- a-SiO2 (4.1 OH/nm²), band of the twist of CH2 bonded to C and Si (mixed with the rock of CH3 bonded to C; the higher in wavenumber of 2 such; one mode per cell) at the reacting site after the step O-H* + Si(nPr)Cl3 → O-Si(nPr)Cl2* + HCl, supercell cross-section 1.5 nm²: rev-vdW-DF2 (remark: such values missed their lab check in r2SCAN+rVV10; one small patch, and a learned potential made the glass; the product may have lower forms) harmonic frequency 1193 cm⁻¹